Simulation summary

Compound & Symmetry & System & Method & Remark & Result \\
\hline
hexagonal CaCu2Si (calcium copper silicide) & P63/mmc & substitutional Pt on the Cu site, 1 out of 16 & r²SCAN+D3(BJ) & - & substitutional energy -1.2 eV \\
orthorhombic SrAg2S2 (strontium silver sulfide) & Fddd & - & r²SCAN+rVV10 & - & calculated largest spacing between adjacent energy levels near the Fermi level 2.378 eV; calculated HOMO-LUMO energy gap ΔE_HL 2.378 eV \\
cubic zinc(II) sulfide & - & substitutional Re on the Zn site, 6.25% Re substitution & GGA-PBEsol & - & cell spin magnetic moment 1 Bohr magnetons; largest atomic spin magnetic moment 0.397 Bohr magnetons \\
rhombohedral intermetallic NbNi3(0001) & R-3m & 12.8 Å thick layer & r²SCAN+rVV10 & - & WF 5.0 eV \\
HfZrS2Se2 & C2/m & sheet, 2 layers & r²SCAN+rVV10 & - & directional harmonic mean hole mass ⟨1/m_h*⟩⁻¹ 0.235 m0 \\
trigonal Ga2Al2P3As & P3m1 & neutral missing Al atom (next to 4 P), supercell size: 32 atoms, reference: pure elements & HSE & doubtful: it includes the strain energy of another functional's geometry & E_form 5.6 eV \\
Li2TlAsSe4 & I-42m & - & HSE & - & volume 26 Å³/atom \\
rhombohedral Mo2CoNiSi2 (molybdenum cobalt nickel silicide) & R3m & (11-20) face, 3.9 Å thick layer & r²SCAN+rVV10 & - & electronic density of states near the Fermi level (within about 0.2 eV) 0.787 states/eV per atom \\
cubic intermetallic HfZrMoIr & F-43m & neutral Hf antisite on the Ir site, 32 atoms/cell & r²SCAN+SOC & - & electronic density of states near the Fermi level (within about 0.4 eV) 0.621 states/eV per atom \\
WSe2 & - & Sc substituting for W in a sheet, 25% Sc & GFN1-xTB (tight binding) & - & calculated HOMO-LUMO energy gap ΔE_HL 0.000 eV \\
monoclinic intermetallic YNi3 & C2/m & - & r²SCAN & - & cell parameter a 8.541 Å; cell length b 4.930 Å; lattice constant c 8.534 Å \\
Ba4GeBr4 & C2/m & (001) surface, 10.0 Å film & r²SCAN & - & calculated E_gap 0.7 eV \\
tetragonal intermetallic TiV3Mo4Pd4 & I4mm & - & vdW-DF2 & doubtful: it includes the strain energy of another functional's geometry & ΔH_mix relative to VMoPd (P4/nmm) and TiMoPd (P4/nmm) -5.714 meV/atom \\
orthorhombic NbPdSi (niobium palladium silicide) & Pnma & (110) face, 6.5 Å thick layer & GGA-PBEsol & - & surface energy σ 2.5 J/m^2 \\
PtTaNbTe6 & Cm & - & BEEF-vdW & - & electronic density of states near the Fermi level (within about 0.4 eV) 0.321 states/eV per atom \\
monoclinic P2WO8 & C2/m & substitutional As on the P site (site 2 of 2), 1 out of 8 & r²SCAN+rVV10 & - & cell parameter a 15.51 Å; cell length b 5.162 Å; lattice constant c 6.934 Å; mean distance between the dopant and its 4 nearest neighbours 1.664 Å; volumetric strain based on volume per atom 1.513 % \\